Task: estimate the r²SCAN+U result for CdNi2O8Pt2Zn (C2221, orthorhombic) (temperature: 300, grain: 50) (remark: without scattering by spins).
Answer: lattice thermal conductivity along the most conductive direction at 300 K (BTE, r2SCAN+U) 12.83 W m⁻¹ K⁻¹, κl,avg (300 K, isotopically pure, BTE, r²SCAN+U) 12.62 W m⁻¹ K⁻¹, r2SCAN+U phonon thermal conductivity in the a direction at 300 K from Boltzmann transport theory 12.65 W m⁻¹ K⁻¹, lattice thermal conductivity along the b axis at 300 K (BTE, r2SCAN+U) 11.89 W m⁻¹ K⁻¹ and κL along c at 300 K (r2SCAN+U, phonon BTE) 12.83 W m⁻¹ K⁻¹